Ir3VLa2P4 in P-4m2 | r²SCAN | elastic shear modulus 77.2 GPa | modulus of elasticity 199 GPa | Poisson's ratio (μ) 0.29 | calculated density 9.86 g/cm^3 | bulk modulus (K) 158 GPa | elastic anisotropy (universal index) 0.05
Bi2MnInO6 in P1 | r2SCAN+U | elastic shear modulus 45.4 GPa | modulus of elasticity 117 GPa | Poisson's ratio (μ) 0.29 | calculated density 8.32 g/cm^3 | bulk modulus (K) 82.2 GPa | elastic anisotropy (universal index) 0.83